TaN (P-6m2), (10-10) cleavage with F replacing N atoms at the fracture plane, WC-type, F at 2.95 atoms/nm² (1 per 4 primitive cells of the plane), neutral cell, cleavage between planes 1.70 Å apart, N outermost on one fracture face and Ta on the other by RPBE on rescaled r²SCAN geometries (remark: not checked against measurements; may be of another magnetic state; the clean faces are a reconstruction, which may need heat to form) -> change in the relaxed work of separation per F atom (its segregation energy from the crystal to the new surface, negative if it embrittles) -4.47 eV, relative change in the relaxed work of separation (from the pure crystal's) -71.1 %, relaxed work of separation (both faces together) 0.842 J/m²